DFT results

Crystal & Case & Functional & Remark & Result \\
\hline
amorphous SiO2 with 4.1 OH per nm² & reaction [C2H3O2]* + Mo(PhEt)2 → [C2H3O2]Mo(PhEt)* + PhEt (Mo(PhEt)2 = bis(ethylbenzene)molybdenum) at a full inhibitor layer of acetic acid (bound by AcOH + OH* → C2H3O2* + H2O; 3.4 per nm²), 1.45 nm² cell, gas at 10 Pa & transition-state theory on optB88-vdW//r2SCAN+rVV10 & not checked against measurements; from a constrained structure, not a true saddle; one patch of a glass that a learned potential made; the separated products may be too high; the slab has a lower form; with estimated vibrations & log10 of the net rate per site in s⁻¹, ignoring competing reactions (150 °C) -15.0; log10 of the net rate per site in s⁻¹, ignoring competing reactions (250 °C) -12.5; log10 of the net rate per site in s⁻¹, ignoring competing reactions (350 °C) -10.7 \\
clean Ru(0001) & reaction Ru(EtCp)(NC4H4) → C11H12NRu* + H* (by C-H scission; Ru(EtCp)(NC4H4) = (ethylcyclopentadienyl)(pyrrolyl)ruthenium) at a full inhibitor layer of acetic acid (bound by AcOH → C2H3O2* + ½ H2; 7.6 per nm²), less one molecule per cell,, at a gas pressure of 10 Pa, in a 1.57 nm² simulation cell & transition-state theory on optB88-vdW//r2SCAN+rVV10 & not checked against measurements; assumes that the H is carried off; the top may be a constrained point on the way into the layer; with estimated vibrations & log10 of the net rate per site in s⁻¹, ignoring competing reactions (150 °C) -13.8; log10 of the net rate per site in s⁻¹, ignoring competing reactions (250 °C) -11.4; log10 of the net rate per site in s⁻¹, ignoring competing reactions (350 °C) -9.8 \\
amorphous Si3N4, surface groups: 4.3 NH2/nm² + 4.3 NH/nm² & reaction N-H* + SiH3(NiPr2) → N-SiH3* + HNiPr2 (SiH3(NiPr2) = (diisopropylamino)silane), at a gas pressure of 10 Pa, in a 1.16 nm² simulation cell & transition-state theory on optB88-vdW//r2SCAN+rVV10 & r2SCAN+rVV10 missed its lab check on sticking probabilities; a lower path may exist; its edge-sharing tetrahedra may be unusually reactive; one patch of a glass that a learned potential made; the slab has a lower form & log10 of the net rate per site in s⁻¹, ignoring competing reactions (150 °C) -7.0; log10 of the net rate per site in s⁻¹, ignoring competing reactions (250 °C) -6.1; log10 of the net rate per site in s⁻¹, ignoring competing reactions (350 °C) -5.5; log10 of the net rate per site in s⁻¹, ignoring competing reactions (450 °C) -5.0 \\
amorphous HfO2 with 6.7 OH/nm² & reaction O-H* + Hf(NEtMe)4 → O-Hf(NEtMe)3* + HNEtMe (Hf(NEtMe)4 = tetrakis(ethylmethylamido)hafnium) at a full inhibitor layer of aniline (bound by aniline + OH* → C6H6N* + H2O; 4.2 per nm²), less one molecule per cell,, at a gas pressure of 10 Pa, in a 1.19 nm² simulation cell & transition-state theory on r2SCAN+rVV10 & not checked against measurements; a surface atom is drawn up, over an unknown barrier; an unconfirmed saddle; crowded by its periodic images; one patch of a glass that a learned potential made; with estimated vibrations & log10 of the net rate per site in s⁻¹, ignoring competing reactions (150 °C) -10.8; log10 of the net rate per site in s⁻¹, ignoring competing reactions (250 °C) -9.5; log10 of the net rate per site in s⁻¹, ignoring competing reactions (350 °C) -8.6 \\